Calculated properties

NbCoNiSi2 (#119) was studied in HSE06 (remark: doubtful), where its average volume per atom equals 12.9 Å³/atom.